Simulation summary

When substitutional In on the Al site in cubic HfFePtAl intermetallic [F-43m, cubic] (1/8 substitution) is calculated with r2SCAN, the electronic density of states near the Fermi level (within about 0.4 eV) is 0.588 states/eV per atom, the spin polarization near the Fermi level is -1.99 %, the net spin magnetic moment per cell is 8.33 μB and the largest local magnetic moment (spin contribution) is 1.487 μB.

We ran PET-MAD-S 1.6 (machine-learned potential) on monoclinic lutetium palladium platinum silicide (Lu4Pd3PtSi4) [C2, monoclinic] and found that its volume per atom is 18.9 Å³ per atom.

We ran PBEsol on neutral Nb on the Al site in rhombohedral Nb2Cr3Al intermetallic [R-3m, rhombohedral] (24-atom simulation cell, with respect to the elemental phases) and found that its formation enthalpy is 1.52 eV.

We ran LDA on the (110) surface of InSn3Se4 [P4/mmm] (5.9 Å film) and found that its electronic density of states near the Fermi level (within about 0.2 eV) is 0.168 states/eV per atom.

We ran MACE-MPA-0 (machine-learned potential) on the (010) face of orthorhombic Mn6Rh5Pd intermetallic [Cmmm, orthorhombic] (19.1 Å thick film) and found that its surface energy is 1.80 J m-2.

When a (10-10)-oriented film of lithium lanthanum silver phosphide (LiLaAg2P2) (with a thickness of about 15 Å, orientation given in the ordered crystal's own axes) is calculated with mBEEF, the electron affinity is 4.35 eV.

When substitutional F on the O site (site 4 of 7) in triclinic Na2ZrGe2O7 [P-1, triclinic] (1/14 substitution) is calculated with GW (G0W0 from r2SCAN) (remark: doubtful), the calculated widest band gap in the vicinity of the Fermi level is 2.826 eV.

When Fe substituting for Ru in RuIr2Cu2Al4 [C2] (1 in 4) is calculated with r2SCAN, the lattice parameter a is 5.688 angstrom, the lattice parameter b is 5.689 angstrom, the c is 9.150 angstrom, the average of the 8 shortest interatomic distances from the doping site is 2.435 angstrom and the relative change in volume per atom is -0.781 %.

We ran PBEsol+DMFT on an atomically thin sheet of orthorhombic CoTeI [Pmmn, orthorhombic] (1-layer slab) and found that its highest long-lived on-site d-electron moment in the paramagnetic (PM) phase is 0.190 μB, its largest instantaneous d-shell moment m_inst is 1.355 μB and its quasiparticle mass renormalization is 1.575.

When tetragonal Na2CdSiSe4 [I-4, tetragonal] is calculated with OFR2, the mh* (harmonic average over directions) is 1.134 m₀.

We ran PBEsol on the (010) face of orthorhombic gold antimonide (Au3Sb2) [Ibam, orthorhombic] (11.3 Å thick film) and found that its work function Φ is 4.73 eV.

When tetragonal La2Cu4Zn3Ga intermetallic [P-4m2, tetragonal] is calculated with PBEsol, the electronic density of states near the Fermi level (within about 0.4 eV) is 0.650 states/eV per atom.

We ran mBEEF on substitutional Se on the O site (site 4 of 4) in triclinic NaFeSO4F [P-1, triclinic] (1/16 substitution) and found that its calculated widest band gap in the vicinity of the Fermi level is 1.247 eV and its calculated occupied-unoccupied gap is 1.247 eV.

We ran BEEF-vdW on tetragonal CoGa2 intermetallic [P4/mmm, tetragonal] and found that its volume per atom is 15.3 Å³ per atom.

We ran r2SCAN on the (100) face of monoclinic indium gallium telluride (In2GaTe3) [C2/m, monoclinic] (12.8 Å thick film) and found that its work function Φ is 4.51 eV.

When a (100)-oriented film of sodium chromium oxide (Na3CrO4) (approximately 10 Å thick, indexed in the ordered unit cell, with S on the outermost O sites) is calculated with HSE06, the largest local magnetic moment (spin contribution) is 0.893 μB.